First-principles data

## Mg8NiAg2 [C2/m, no. 12]
r²SCAN results
formation energy: -0.1 eV per atom

## SrRh4Ge6 [I-42m]
r²SCAN results
formation energy: -0.6 eV per atom

## Mg2In3Ga2 [P-1, no. 2]
r²SCAN results
formation energy: -0.1 eV per atom

## EuTl3 [P63/mmc, no. 194]
r²SCAN results
formation energy: -0.3 eV per atom

## NiRh2Te4 [C2/m, no. 12]
r²SCAN results
formation energy: -0.4 eV per atom

## CaLaPd2Al4 [Amm2, no. 38]
r²SCAN results
formation energy: -0.7 eV per atom

## weberite-type Ba2U2O7
r2SCAN+U results
formation energy: -3.5 eV per atom
experiment: Ba2U2O7 (phase not stated): formation enthalpy -3740 kJ/mol (298.15 K, solution calorimetry)

## SrPdPtO6 [P312, no. 149]
r²SCAN results
formation energy: -1.1 eV per atom